Calculations on an O atom (neighbours Ga at 1.85 Å (which has 4 O), Zn at 2.07 Å (4 O), In at 2.12 Å (4 O), Zn at 2.38 Å (5 O); 2.14 Å from the defect) at an O vacancy (charge +1; the missing O was bonded to 2 In, 1 Ga and 1 Zn; nearest metals In at 2.1 Å, In at 2.2 Å, Ga at 2.4 Å, Zn at 2.5 Å and In at 3.2 Å) in amorphous InGaZnO4 with HSE06 on r²SCAN geometries (remark: not checked against measurements; a learned potential made the glass; this form is never the stable one in HSE06) yield an isotropic ¹⁷O hyperfine coupling of -67.8 MHz, a principal ¹⁷O hyperfine value (smallest in size) of -54.7 MHz, a principal ¹⁷O hyperfine value (middle in size) of -54.9 MHz and a principal ¹⁷O hyperfine value (largest in size) of -93.8 MHz.
With r2SCAN, we obtain for an O atom (neighbours Ga at 1.81 Å (which has 3 O), Ga at 1.89 Å (4 O), In at 2.36 Å (6 O); 2.26 Å from the defect) at an O vacancy (charge +1; the missing O was bonded to 3 Ga; nearest metals Ga at 1.7 Å, Ga at 1.9 Å, Ga at 2.3 Å, In at 3.5 Å and Ga at 3.7 Å) in amorphous In-Ga oxide (In:Ga = 1:5) (remark: not checked against measurements; a learned potential made the glass; this form is never the stable one in HSE06) an isotropic ¹⁷O hyperfine coupling of -35.6 MHz, a principal ¹⁷O hyperfine value (smallest in size) of -18.4 MHz, a principal ¹⁷O hyperfine value (middle in size) of -18.5 MHz and a principal ¹⁷O hyperfine value (largest in size) of -70.0 MHz.
Calculations on an O atom (neighbours Ga at 1.93 Å (which has 4 O), Zn at 1.98 Å (4 O), Zn at 2.12 Å (5 O), Ga at 2.18 Å (5 O); H at 2.29 Å; 2.29 Å from the defect) at interstitial H (charge 0; as H on metal; nearest metals Zn at 1.7 Å, Ga at 1.9 Å, Ga at 2.7 Å, Zn at 2.9 Å and Ga at 2.9 Å) in a-GaZnO (Ga:Zn = 1:2) with LAK on r²SCAN geometries (remark: a learned potential made the glass; the structure isn't a minimum in HSE06; this form is never the stable one in HSE06) yield an isotropic ¹⁷O hyperfine coupling of -54.0 MHz, a principal ¹⁷O hyperfine value (smallest in size) of -20.0 MHz, a principal ¹⁷O hyperfine value (middle in size) of -20.0 MHz and a principal ¹⁷O hyperfine value (largest in size) of -122 MHz.
Calculations on an O atom (neighbours In at 2.15 Å (which has 6 O), In at 2.18 Å (5 O), In at 2.23 Å (4 O), In at 2.43 Å (5 O); 2.9 Å from the defect) at an O vacancy (charge +1; the missing O was bonded to 3 In; nearest metals In at 1.9 Å, In at 2.0 Å, In at 2.9 Å, In at 3.6 Å and In at 3.7 Å) in am-In2O3 with HSE06 on r²SCAN geometries (remark: not checked against measurements; a learned potential made the glass; it may ionize in a larger cell; this form is never the stable one in HSE06) yield an isotropic ¹⁷O hyperfine coupling of -49.4 MHz, a principal ¹⁷O hyperfine value (smallest in size) of -40.5 MHz, a principal ¹⁷O hyperfine value (middle in size) of -40.8 MHz and a principal ¹⁷O hyperfine value (largest in size) of -67.0 MHz.
With HSE06 on r²SCAN geometries, we obtain for an O atom (neighbours Zn at 1.97 Å (which has 4 O), Ga at 2.02 Å (5 O), In at 2.13 Å (5 O), In at 2.17 Å (4 O); 3.69 Å from the defect) at an O vacancy (charge +1; the missing O was bonded to 2 In and 2 Zn; nearest metals In at 2.3 Å, In at 2.3 Å, Zn at 2.7 Å, Zn at 3.1 Å and In at 3.7 Å) in a-InGaZnO (In:Ga:Zn = 2:1:2) (remark: not checked against measurements; a learned potential made the glass; it may ionize in a larger cell; this form is never the stable one in HSE06) an isotropic ¹⁷O hyperfine coupling of -54.5 MHz, a principal ¹⁷O hyperfine value (smallest in size) of -48.4 MHz, a principal ¹⁷O hyperfine value (middle in size) of -48.5 MHz and a principal ¹⁷O hyperfine value (largest in size) of -66.7 MHz.
Calculations on an O atom (neighbours In at 2.11 Å (which has 5 O), In at 2.14 Å (6 O), In at 2.15 Å (4 O), In at 2.17 Å (5 O); 2.64 Å from the defect) at an O vacancy (charge +1; the missing O was bonded to 4 In; nearest metals In at 2.0 Å, In at 2.4 Å, In at 2.6 Å, In at 2.6 Å and Zn at 3.3 Å) in a-InGaZnO (In:Ga:Zn = 5:1:3) with LAK on r²SCAN geometries (remark: not checked against measurements; a learned potential made the glass; it may ionize in a larger cell) yield an isotropic ¹⁷O hyperfine coupling of -85.0 MHz, a principal ¹⁷O hyperfine value (smallest in size) of -75.0 MHz, a principal ¹⁷O hyperfine value (middle in size) of -75.0 MHz and a principal ¹⁷O hyperfine value (largest in size) of -104 MHz.
Calculations on an O atom (neighbours Ga at 1.86 Å (which has 4 O), Zn at 1.94 Å (4 O), Zn at 1.94 Å (4 O), In at 2.40 Å (4 O); 3.03 Å from the defect) at an O vacancy (charge +1; the missing O was bonded to 2 In and 1 Ga; nearest metals In at 1.6 Å, In at 2.3 Å, Ga at 2.8 Å, Zn at 3.3 Å and Ga at 3.4 Å) in a-InGaZnO (In:Ga:Zn = 1:3:2) with HSE06 on r²SCAN geometries (remark: not checked against measurements; a learned potential made the glass; this form is never the stable one in HSE06) yield an isotropic ¹⁷O hyperfine coupling of -48.2 MHz, a principal ¹⁷O hyperfine value (smallest in size) of -38.2 MHz, a principal ¹⁷O hyperfine value (middle in size) of -38.3 MHz and a principal ¹⁷O hyperfine value (largest in size) of -68.1 MHz.
With LAK on r²SCAN geometries, we obtain for an O atom (neighbours Ga at 1.83 Å (which has 5 O), Ga at 1.90 Å (5 O), In at 2.11 Å (4 O); 3.2 Å from the defect) at an O vacancy (charge +1; the missing O was bonded to 1 In and 3 Ga; nearest metals Ga at 2.1 Å, In at 2.1 Å, Ga at 2.2 Å, Ga at 2.4 Å and Ga at 3.2 Å) in amorphous In-Ga oxide (In:Ga = 1:2) (remark: not checked against measurements; a learned potential made the glass; it may ionize in a larger cell; this form is never the stable one in HSE06) an isotropic ¹⁷O hyperfine coupling of -85.0 MHz, a principal ¹⁷O hyperfine value (smallest in size) of -74.0 MHz, a principal ¹⁷O hyperfine value (middle in size) of -74.0 MHz and a principal ¹⁷O hyperfine value (largest in size) of -107 MHz.
With HSE06 on r²SCAN geometries, we obtain for an O atom (neighbours In at 2.13 Å (which has 4 O), In at 2.28 Å (6 O), In at 2.31 Å (6 O), In at 2.35 Å (5 O); 2.76 Å from the defect) at an O vacancy (charge +1; the missing O was bonded to 2 In and 2 Zn; nearest metals Zn at 2.0 Å, In at 2.1 Å, In at 2.3 Å, Zn at 2.4 Å and In at 3.2 Å) in a-InGaZnO (In:Ga:Zn = 1:1:2) (remark: not checked against measurements; a learned potential made the glass; this form is never the stable one in HSE06) an isotropic ¹⁷O hyperfine coupling of -64.1 MHz, a principal ¹⁷O hyperfine value (smallest in size) of -53.4 MHz, a principal ¹⁷O hyperfine value (middle in size) of -54.4 MHz and a principal ¹⁷O hyperfine value (largest in size) of -84.5 MHz.
With LAK on r²SCAN geometries, we obtain for an O atom (neighbours Ga at 1.97 Å (which has 5 O), Zn at 1.97 Å (4 O), In at 2.07 Å (4 O), In at 2.56 Å (4 O); 2.75 Å from the defect) at an O vacancy (charge +1; the missing O was bonded to 3 In and 1 Zn; nearest metals Zn at 1.9 Å, In at 2.0 Å, In at 2.4 Å, In at 2.7 Å and Zn at 3.5 Å) in a-InGaZnO (In:Ga:Zn = 2:1:1) (remark: not checked against measurements; a learned potential made the glass; this form is never the stable one in HSE06) an isotropic ¹⁷O hyperfine coupling of -47.8 MHz, a principal ¹⁷O hyperfine value (smallest in size) of -35.0 MHz, a principal ¹⁷O hyperfine value (middle in size) of -35.0 MHz and a principal ¹⁷O hyperfine value (largest in size) of -73.5 MHz.
With HSE06 on r²SCAN geometries, we obtain for an O atom (neighbours Ga at 1.84 Å (which has 4 O), Zn at 1.86 Å (3 O), In at 2.14 Å (5 O); 2.74 Å from the defect) at an O vacancy (charge +1; the missing O was bonded to 1 In and 3 Zn; nearest metals Zn at 1.7 Å, Zn at 1.7 Å, Zn at 1.9 Å, In at 2.4 Å and Ga at 3.6 Å) in amorphous In-Ga-Zn oxide (In:Ga:Zn = 1:1:4) (remark: not checked against measurements; a learned potential made the glass; this form is never the stable one in HSE06) an isotropic ¹⁷O hyperfine coupling of -28.3 MHz, a principal ¹⁷O hyperfine value (smallest in size) of -18.9 MHz, a principal ¹⁷O hyperfine value (middle in size) of -19.4 MHz and a principal ¹⁷O hyperfine value (largest in size) of -46.6 MHz.
With LAK on r²SCAN geometries, we obtain for an O atom (neighbours Ga at 1.91 Å (which has 5 O), Ga at 1.93 Å (4 O), Ga at 1.94 Å (3 O); 2.9 Å from the defect) at an O vacancy holding one H (charge 0; as H on metal; the missing O was bonded to 3 Ga; nearest metals Ga at 1.7 Å, Ga at 2.0 Å, Ga at 2.2 Å, Ga at 3.0 Å and Ga at 3.4 Å) in amorphous Ga2O3 (remark: not checked against measurements; a learned potential made the glass; this form is never the stable one in HSE06) an isotropic ¹⁷O hyperfine coupling of -104 MHz, a principal ¹⁷O hyperfine value (smallest in size) of -95.0 MHz, a principal ¹⁷O hyperfine value (middle in size) of -95.0 MHz and a principal ¹⁷O hyperfine value (largest in size) of -121 MHz.
With HSE06 on r²SCAN geometries, we obtain for an O atom (neighbours Zn at 1.89 Å (which has 3 O), Zn at 1.98 Å (4 O), In at 2.11 Å (6 O); 3.25 Å from the defect) at an O vacancy (charge +1; the missing O was bonded to 1 In and 3 Zn; nearest metals In at 1.7 Å, Zn at 2.2 Å, Zn at 2.4 Å, Zn at 2.9 Å and Zn at 3.3 Å) in a-InZnO (In:Zn = 1:1) (remark: not checked against measurements; a learned potential made the glass; it may ionize in a larger cell; this form is never the stable one in HSE06) an isotropic ¹⁷O hyperfine coupling of -40.1 MHz, a principal ¹⁷O hyperfine value (smallest in size) of -29.7 MHz, a principal ¹⁷O hyperfine value (middle in size) of -29.9 MHz and a principal ¹⁷O hyperfine value (largest in size) of -60.7 MHz.
With HSE06 on r²SCAN geometries, we obtain for an O atom (neighbours Zn at 1.96 Å (which has 4 O), Zn at 1.97 Å (4 O), Zn at 1.98 Å (4 O), Zn at 2.10 Å (4 O); 2.47 Å from the defect) at interstitial H (charge 0; as H on metal; nearest metals Zn at 1.7 Å, In at 2.3 Å, Zn at 2.5 Å, Ga at 2.6 Å and Ga at 3.2 Å) in a-InGaZnO (In:Ga:Zn = 1:3:6) (remark: a learned potential made the glass; the structure isn't a minimum in HSE06; this form is never the stable one in HSE06) an isotropic ¹⁷O hyperfine coupling of -34.5 MHz, a principal ¹⁷O hyperfine value (smallest in size) of -21.1 MHz, a principal ¹⁷O hyperfine value (middle in size) of -21.3 MHz and a principal ¹⁷O hyperfine value (largest in size) of -61.2 MHz.
Calculations on an O atom (neighbours Zn at 1.94 Å (which has 4 O), Zn at 2.14 Å (5 O), In at 2.16 Å (6 O), In at 2.17 Å (4 O); 3.04 Å from the defect) at an O vacancy (charge +1; the missing O was bonded to 4 In; nearest metals In at 1.9 Å, In at 2.1 Å, In at 2.4 Å, In at 2.9 Å and In at 3.7 Å) in a-InZnO (In:Zn = 5:1) with LAK on r²SCAN geometries (remark: not checked against measurements; a learned potential made the glass; it may ionize in a larger cell; this form is never the stable one in HSE06) yield an isotropic ¹⁷O hyperfine coupling of -47.2 MHz, a principal ¹⁷O hyperfine value (smallest in size) of -36.8 MHz, a principal ¹⁷O hyperfine value (middle in size) of -36.9 MHz and a principal ¹⁷O hyperfine value (largest in size) of -67.8 MHz.
Calculations on an O atom (neighbours In at 2.07 Å (which has 4 O), In at 2.26 Å (6 O), In at 2.30 Å (5 O), In at 2.33 Å (5 O); 2.94 Å from the defect) at an O vacancy (charge +1; the missing O was bonded to 3 In; nearest metals In at 2.1 Å, In at 2.4 Å, In at 3.2 Å, In at 3.3 Å and Ga at 3.5 Å) in a-InGaZnO (In:Ga:Zn = 3:2:1) with LAK on r²SCAN geometries (remark: not checked against measurements; a learned potential made the glass; it may ionize in a larger cell; this form is never the stable one in HSE06) yield an isotropic ¹⁷O hyperfine coupling of -99.0 MHz, a principal ¹⁷O hyperfine value (smallest in size) of -95.0 MHz, a principal ¹⁷O hyperfine value (middle in size) of -95.0 MHz and a principal ¹⁷O hyperfine value (largest in size) of -105 MHz.
With LAK on r²SCAN geometries, we obtain for an O atom (neighbours Zn at 2.03 Å (which has 5 O), In at 2.15 Å (6 O), Zn at 2.17 Å (5 O), In at 2.20 Å (5 O); 2.46 Å from the defect) at interstitial H (charge 0; as H on metal; nearest metals Zn at 2.2 Å, In at 2.5 Å, In at 2.6 Å, In at 2.9 Å and Zn at 3.0 Å) in a-InZnO (In:Zn = 1:2) (remark: a learned potential made the glass; the structure isn't a minimum in HSE06; this form is never the stable one in HSE06) an isotropic ¹⁷O hyperfine coupling of -18.7 MHz, a principal ¹⁷O hyperfine value (smallest in size) of -4.6 MHz, a principal ¹⁷O hyperfine value (middle in size) of -4.8 MHz and a principal ¹⁷O hyperfine value (largest in size) of -46.7 MHz.
Calculations on an O atom (neighbours Zn at 1.95 Å (which has 3 O), Zn at 2.15 Å (4 O), In at 2.18 Å (6 O), Zn at 2.20 Å (4 O); 2.6 Å from the defect) at an O vacancy holding one H (charge 0; as H on metal; the missing O was bonded to 2 In and 2 Zn; nearest metals Zn at 1.9 Å, Zn at 2.1 Å, In at 2.1 Å, In at 2.3 Å and In at 3.7 Å) in a-InGaZnO (In:Ga:Zn = 5:1:6) with LAK on r²SCAN geometries (remark: not checked against measurements; a learned potential made the glass; this form is never the stable one in HSE06) yield an isotropic ¹⁷O hyperfine coupling of -28.8 MHz, a principal ¹⁷O hyperfine value (smallest in size) of -17.1 MHz, a principal ¹⁷O hyperfine value (middle in size) of -17.2 MHz and a principal ¹⁷O hyperfine value (largest in size) of -52.1 MHz.
With r2SCAN, we obtain for an O atom (neighbours Ga at 1.84 Å (which has 3 O), Ga at 1.91 Å (4 O), In at 2.27 Å (6 O); 2.16 Å from the defect) at an O vacancy (charge +1; the missing O was bonded to 1 In and 2 Ga; nearest metals Ga at 1.7 Å, Ga at 2.2 Å, In at 2.2 Å, In at 3.2 Å and Ga at 3.2 Å) in a-InGaO (In:Ga = 3:1) (remark: not checked against measurements; a learned potential made the glass; this form is never the stable one in HSE06) an isotropic ¹⁷O hyperfine coupling of -54.5 MHz, a principal ¹⁷O hyperfine value (smallest in size) of -41.7 MHz, a principal ¹⁷O hyperfine value (middle in size) of -42.2 MHz and a principal ¹⁷O hyperfine value (largest in size) of -79.7 MHz.
With LAK on r²SCAN geometries, we obtain for an O atom (neighbours Zn at 2.01 Å (which has 4 O), In at 2.17 Å (6 O), In at 2.18 Å (5 O), In at 2.32 Å (6 O); 2.54 Å from the defect) at interstitial H (charge 0; as H on metal; nearest metals Zn at 1.7 Å, In at 2.3 Å, Zn at 2.4 Å, Zn at 2.6 Å and In at 3.2 Å) in amorphous In-Zn oxide (In:Zn = 2:1) (remark: a learned potential made the glass; the structure isn't a minimum in HSE06; this form is never the stable one in HSE06) an isotropic ¹⁷O hyperfine coupling of -32.9 MHz, a principal ¹⁷O hyperfine value (smallest in size) of -10.4 MHz, a principal ¹⁷O hyperfine value (middle in size) of -10.5 MHz and a principal ¹⁷O hyperfine value (largest in size) of -78.0 MHz.
With HSE06 on r²SCAN geometries, we obtain for an O atom (neighbours Ga at 1.80 Å (which has 4 O), Ga at 1.83 Å (3 O); 2.41 Å from the defect) at an O vacancy (charge +1; the missing O was bonded to 3 Ga; nearest metals Ga at 1.8 Å, Ga at 2.1 Å, Ga at 2.6 Å, Ga at 3.1 Å and Ga at 3.1 Å) in a-GaZnO (Ga:Zn = 5:1) (remark: not checked against measurements; a learned potential made the glass; this form is never the stable one in HSE06) an isotropic ¹⁷O hyperfine coupling of -67.0 MHz, a principal ¹⁷O hyperfine value (smallest in size) of -49.0 MHz, a principal ¹⁷O hyperfine value (middle in size) of -50.0 MHz and a principal ¹⁷O hyperfine value (largest in size) of -102 MHz.
Calculations on an O atom (neighbours Ga at 1.86 Å (which has 4 O), In at 2.08 Å (3 O), In at 2.10 Å (4 O); 3.23 Å from the defect) at an O vacancy holding one H (charge 0; as H on metal; the missing O was bonded to 3 In; nearest metals In at 2.1 Å, In at 2.1 Å, In at 3.1 Å, In at 3.7 Å and Ga at 3.7 Å) in a-InGaZnO (In:Ga:Zn = 10:1:1) with LAK on r²SCAN geometries (remark: not checked against measurements; a learned potential made the glass; it may ionize in a larger cell; this form is never the stable one in HSE06) yield an isotropic ¹⁷O hyperfine coupling of -75.1 MHz, a principal ¹⁷O hyperfine value (smallest in size) of -68.0 MHz, a principal ¹⁷O hyperfine value (middle in size) of -68.3 MHz and a principal ¹⁷O hyperfine value (largest in size) of -88.8 MHz.
With LAK on r²SCAN geometries, we obtain for an O atom (neighbours Ga at 1.84 Å (which has 3 O), In at 2.13 Å (5 O), In at 2.41 Å (6 O); 3.22 Å from the defect) at an O vacancy (charge +1; the missing O was bonded to 2 In, 1 Ga and 1 Zn; nearest metals Ga at 1.9 Å, In at 2.4 Å, In at 2.5 Å, Zn at 2.5 Å and In at 3.6 Å) in a-InGaZnO (In:Ga:Zn = 3:1:1) (remark: not checked against measurements; a learned potential made the glass; it may ionize in a larger cell; this form is never the stable one in HSE06) an isotropic ¹⁷O hyperfine coupling of -61.7 MHz, a principal ¹⁷O hyperfine value (smallest in size) of -56.3 MHz, a principal ¹⁷O hyperfine value (middle in size) of -56.5 MHz and a principal ¹⁷O hyperfine value (largest in size) of -72.3 MHz.
Calculations on an O atom (neighbours Zn at 1.98 Å (which has 4 O), Zn at 2.03 Å (4 O), In at 2.11 Å (3 O), In at 2.34 Å (5 O); 3.35 Å from the defect) at an O vacancy holding one H (charge 0; as H on metal; the missing O was bonded to 1 In and 2 Zn; nearest metals In at 1.7 Å, Zn at 2.2 Å, Zn at 2.5 Å, Zn at 2.6 Å and Zn at 3.1 Å) in a-InZnO (In:Zn = 1:5) with HSE06 on r²SCAN geometries (remark: not checked against measurements; a learned potential made the glass; this form is never the stable one in HSE06) yield an isotropic ¹⁷O hyperfine coupling of -22.7 MHz, a principal ¹⁷O hyperfine value (smallest in size) of -11.9 MHz, a principal ¹⁷O hyperfine value (middle in size) of -12.3 MHz and a principal ¹⁷O hyperfine value (largest in size) of -43.9 MHz.